Computed values

Crystal, Space group, System, Method, Result
GeSiN2O, "P21, #4", "(100) face, 19.2 Å slab", r2SCAN+rVV10, ionization potential 7.1 eV
CrSi2-type TaGe2, -, "(0001) face, 9.0 Å slab", GGA-PBEsol, surface energy 2.1 J/m²